PBEsol+U+SOC run on Ba₃Fe₂O₉Zn (No. 164), K dopant on a Ba site (site 1 of 2), 1 out of 6 finished: density of states within about 0.4 eV of the Fermi level = 0.581 states/eV per atom, net spin moment of the cell = 14.09 μB, largest spin moment on one atom = 3.586 μB, largest orbital moment on one atom, in size = 0.020 μB